Simulation summary

compound, space group, theory, conduction-band density-of-states effective mass [m_0], Nc at 300 K [per cm³], CB1–CB2 separation within the CBM spin channel [eV], energy offset to the CBM of the other spin channel [eV], effective mass (holes) [m_0], valence-band density-of-states effective mass [m_0]
potassium sodium tantalum chloride (KNaTaCl6), "P-31c, No. 163", r2SCAN+rVV10, 3.4, 1.5e+20, 0.00, 0.41, 5.9, 3.3